{"formula": "α-NaS", "sg": "P-62m", "xc": "HSEsol", "theoretical energy gap [eV]": 1.88}
{"formula": "Ti3AlN2", "sg": "P6_3/mmc", "case": "using the Ti3GaN2 cell parameters", "xc": "HSE06", "theoretical energy gap [eV]": 0.00}